Simulation summary

amorphous SiOCN containing 11 atomic percent hydrogen (modeled as Si₄₀O₄₀N₁₈C₁₀H₁₄), reaction Si-C + HBr → Si-Br + H-C of one molecule with one Si-C bond, at one 1.88 Å bond picked as typical, with the attacked Si bonded to 2 O, 1 N and 1 C, and the leaving C to 2 H and 2 Si at angles of 106°, 106° and 129° to the bond by r²SCAN on r²SCAN+rVV10 geometries (remark: not checked against measurements; the glass is a bond-switching model) → E(pre-reaction complex) − E(empty glass) − E(free molecule) -0.23 eV
diamond cubic elemental silicon (space group #227), Au_{Si}–In_{Si}, charge +1, spin 1/2, about Cs symmetry, nucleus: Si with 3 Si at 2.33 to 2.35 Å and 1 In at 2.54 Å, 6.27 Å from the atom with the most spin by PBEsol on HSE06 geometries → integrated spin magnetization in the atom's Voronoi volume 0.048 electrons
aqueous conversion of [Hf(C4H6NO4)(OH)3(H2O)2] (distorted octahedral, singlet, ligand bound by 1 carboxyl O, protonated at amine N) to [Hf(C4H6NO4)(OH)3(H2O)] (octahedral, singlet, ligand bound by 2 carboxyl O, protonated at amine N), balanced by liquid water; ligand, in any protonation state: L-aspartate by ωB97M-V/SMD//B3LYP-D4 with no outer waters (remark: not checked against measurements) → standard Gibbs free energy change at 25 °C 6.9 kJ mol⁻¹
(101)-oriented α-cristobalite SiO₂ with a single-silanol surface concentration of 4.9 × 10¹⁴ cm⁻², surface O atom (bonded to H and Si, and to Al of the adsorbate; donating an H bond to O; level with the adsorbate-free surface's top heavy atom) beside the adsorbed product of the step O-AlMeCl* + O3 → O-AlCl(CH2-OOOH)* (earlier: AlMe2Cl monomer binds at O-H and loses Me as CH4), coverage 0.61 per nm² by r²SCAN+rVV10 (remark: the product may have lower forms) → d_O-H 1.03 angstrom, d_O-Si 1.67 angstrom, r(O_surf–Al_ads) 1.87 angstrom, H···O hydrogen-bond length (as donor) 1.49 angstrom
amorphous InGaZnO4 of low density (5.53 g/cm³), O atom (neighbours Zn at 1.96 Å (which has 4 O), Zn at 2.14 Å (4 O), In at 2.14 Å (6 O), In at 2.21 Å (3 O); 2.95 Å from the defect) at an O vacancy (charge 0; the missing O was bonded to 2 In and 1 Zn; nearest metals In at 1.6 Å, In at 1.9 Å, Zn at 3.4 Å, Zn at 3.4 Å and Zn at 3.5 Å), 1 eV broadening, energy scale calibrated to ZnO's measured peak by LAK with a full core hole on r²SCAN geometries (remark: not checked against measurements; a learned potential made the glass) → oxygen K-shell absorption cross-section σ at the spectrum's only peak 1.05 Mb
P_Ni at the (111) twin boundary of MnP-type NiSi, substituting on the most open Ni site, one solute atom per 1.14 nm² by r²SCAN (remark: not checked against measurements) → segregation energy relative to a substitutional site in bulk NiSi (negative = favorable segregation) -1.47 eV
substitutional Pt at a top-layer Al site of the Al-terminated NiAl(100) surface by BEEF-vdW on rescaled rev-vdW-DF2 geometries (remark: the same calculation in rev-vdW-DF2 missed its lab check on pure metals) → energy of the impurity at this site relative to the same kind of site 5.7 Å deep (negative means more stable here) -1.62 eV
gaseous GeH(OH), name: hydrido(hydroxo)germanium by binary-encounter-Bethe (BEB) theory on G0W0 levels//ωB97X-D3(BJ) (remark: not checked against measurements) → Maxwellian-averaged ionization rate coefficient at an electron temperature of 2 eV 2.6e-16 m³/s, Maxwellian-averaged ionization rate coefficient at an electron temperature of 3 eV 1.8e-15 m³/s, Maxwellian-averaged ionization rate coefficient at an electron temperature of 5 eV 1e-14 m³/s, Maxwellian-averaged ionization rate coefficient at an electron temperature of 10 eV 4.8e-14 m³/s
the aqueous equilibrium [Cd(C2H7NO)(H2O)4]²⁺ + C2H7NO ⇌ [Cd(C2H7NO)2(H2O)2]²⁺ + 2 H2O, ligand, in any protonation state: ethanolamine by DLPNO-CCSD(T)/CBS//B3LYP-D4 plus ωB97M-V/SMD solvation with no outer waters (remark: the same calculation in ωB97M-V/SMD missed its lab check; the method's mean absolute error on like measurements is 9.5 log units) → log₁₀ K_bind (25 °C) 6.3
SiO₂ on a 4H-SiC(112̄0) substrate, Si atom (bonded to 1 N at 1.76 Å, 1 O at 1.79 Å and 2 C at 1.80 to 1.82 Å; bonded to the added N; 0.9 Å into the 4H-SiC from the interface) at N on C's site with added H (charge +2; 0.5 Å into the 4H-SiC from the interface) in a stack by r²SCAN ΔSCF on HSE06 geometries (remark: atoms' shifts narrowly missed their lab check; one small model of the interface; the frozen core made Si's shifts 12% too large in test molecules) → Si 2p core-level shift (CLS) referenced to the same atom in the defect-free cell 2.46 eV
F on O's site in amorphous In-Ga-Zn oxide (In:Ga:Zn = 3:1:1), at an O site originally bonded to In at 2.12 Å, In at 2.24 Å, In at 2.34 Å, In at 2.37 Å by HISS (remark: a learned potential made the glass; not checked against measurements; one site in one model; includes a lasting rearrangement of the glass) → Fermi level, counted upwards from the conduction band minimum, at which the ion takes two electrons and parts into a neutral O vacancy and a distant ion (charge +1) 0.65 eV
cubic copper (space group #225), La_{Cu} defect by r²SCAN → partial charge on lanthanum from Bader analysis 1.12 e, local magnetic moment on La 0 μ_B, relaxation volume 22.9 Å³, nearest La–Cu separation 2.73 angstrom